When Si–Si bond breaking by F⁻ attack on Si(OH)3-SiH2OH in water (cluster model for Si) (3 extra explicit H2O, [etchant] = 1 M, associative pathway) is calculated with ωB97M-V/SMD//B3LYP-D4 (remark: this method missed its lab check), the ΔE_elec of the product complex vs. separated reactants is -185.9 kJ mol⁻¹.
When the near-interfacial N_Si defect with H incorporated in SiO2-on-Si(001) (located in Si, interface 1 at a distance of 2.8 Å) is calculated with DFT-HSE06 (remark: one site in one model), the spin-only total magnetic moment of the supercell, charge state 0 is 0.00 μB.
We ran r²SCAN+rVV10 on the reaction [C5H13O2Si]* + Ru(tmm)(CO)3 → [C5H13O2Si]Ru(tmm)(CO)2* + CO (Ru(tmm)(CO)3 = tricarbonyl(trimethylenemethane)ruthenium) at a full inhibitor layer of trimethoxy(propyl)silane (bound by Si(nPr)(OMe)3 + H* → SiC5H13O2* + CH4O; 1.6 per nm²) on a-Ta2O5 (4.7 OH/nm²) (supercell area of 1.27 nm²) (remark: an unconfirmed saddle; one patch of a glass that a learned potential made; the slab has a lower form) and found that its net Bader charge of the reacting O atom at the TS is -1.39 e, its net Bader charge of the reacting Ru atom at the TS is 0.86 e and its net Bader charge of the reacting C atom at the TS is 1.14 e.
We ran optB88-vdW//rev-vdW-DF2 on SiI2 adsorbed on Si-terminated ZrSi2(021) (axes c < a < b) (remark: the same calculation in rev-vdW-DF2 missed its lab check) and found that its adsorption energy E_ads (negative = bound) is -2.45 eV and its formation energy E_f with respect to gaseous HI, SiH4 and H2 is -2.57 eV.
When an O atom (bonded to 1 In, 2 Ga and 1 Zn at 1.89 to 2.22 Å) in amorphous InGaZnO4 (cooled at 3 K/ps) (defect-free, quenched sample 2) is calculated with r²SCAN with semicore states (remark: such values missed their lab check; a learned potential made the glass), the oxygen-17 quadrupolar coupling C_Q is -1.96 MHz.
When the ligand transfer F* + SiHCl(CH3)2 → Cl* + SiHF(CH3)2, which hands Cl to a top Ga atom (originally bonded to 5 F) on fivefold site on the (01-12) surface of GaF3 (cell area 2.01 nm²) is calculated with r²SCAN+rVV10 (remark: not checked against measurements; the ligand ends on another atom), the ΔE_r from isolated reactants to desorbed products is -0.60 eV and the desorption energy of the product molecule is 0.80 eV.
When the gas-phase reaction e + PCl2 → PCl + Cl⁺ + 2e is calculated with ωB97M-V//ωB97X-D3(BJ) (remark: not checked against measurements), the thermochemical threshold at 0 K is 16.38 eV.
We ran r²SCAN+rVV10 on the reaction GaCl(g) → GaCl* (adsorption of a growth species) on clean GaP(001)-2×4 with mixed dimers (2.36 nm² cell) (remark: not checked against measurements; a bond of the slab itself opens) and found that its adsorption energy (negative if bound) is -1.39 eV.
When the reaction HF(g) → HF(surface, split or whole) on α-quartz SiO2(0001) with 9.7 geminal silanols per nm², after adsorbing 2.8 HF per nm² (1.44 nm² cell) is calculated with RPA@PBEsol//r²SCAN+rVV10 (remark: not checked against measurements), the coverage-averaged reaction energy, 0 → this coverage is -0.65 eV.
We ran PBE0-D3(BJ)//ωB97X-D3(BJ) on the gas-phase oxidative addition RhH(CO)3 + H2O → RhH2(OH)(CO)3 (remark: the same calculation in ωB97M-V missed its lab check on activation energies) and found that its enthalpic barrier at 298 K from infinitely separated reactants along the singlet reaction path is 160.2 kJ mol⁻¹.
When the bimolecular gas-phase exchange MoF6 + AlI3 → MoF5I + AlFI2 is calculated with r²SCAN-D4//ωB97X-D3(BJ) (remark: not checked against measurements), the H(products) − H(reactants) at 298 K is 0.6 kJ mol⁻¹.
When trifluoroacetylacetone (enol) adsorbed on bare CoSi2(111), ending in a Si-Co-Si trilayer (coverage 0.91 per nm², intact) is calculated with r²SCAN+rVV10 (remark: distant slab atoms move, so it may depend on the cell's size), the shortest C(adsorbate)-Si(surface) bond length is 2.04 Å and the shortest O(adsorbate)-Si(surface) bond length is 1.72 Å.